Task: estimate the PBEsol result for ScGaO₃ in R32 (external pressure of 8 GPa).
Answer: cell volume per atom 10.3 Å3/atom

Task: estimate the MACE-MPA-0 (machine-learned potential) result for Ga₂AlPAs₂ in Imm2.
Answer: formation energy from the elements -0.44 eV per atom

Q: What does rSCAN give for vacancy-ordered double perovskite rubidium hexaiodoplatinate(IV) (remark: doubtful)?
A: The direction-averaged hole mass m_h (harmonic mean) is 0.891 m0.

Q: What does r2SCAN give for NbTiO₄ in Pmn2₁?
A: The formation energy from the elements is -3.09 eV per atom.

Task: estimate the PBEsol result for TaWC₂ in P4/mmm (+2.4% biaxial strain in (001), no Poisson relaxation) (remark: without LO-TO splitting).
Answer: highest phonon wavenumber at q = 0 (without LO–TO splitting) 629 cm-1

Task: estimate the HSE06 result for PbGe₂C₃ in P3m1 (remark: doubtful: the pseudopotential, basis or grid may have caused an error).
Answer: calculated direct gap E_g,dir 2.379 eV

Task: estimate the PBE result for ordered Mg₀.₄Zn₀.₆O in R3m (external pressure of 6 GPa).
Answer: calculated direct gap E_g,dir 1.396 eV
Experimentally, Mg0.4Zn0.6O (alloy, wurtzite, P63mc) has an optical gap of 4.35 eV (film, 298 K, approximate, excitonic absorption edge, barrier layers, optical transmittance).

Q: What does HSE06@PBE give for LiNbO₂S in Cc (+2.25% isotropic strain within the (001) plane)?
A: The calculated direct gap E_g,dir is 1.841 eV.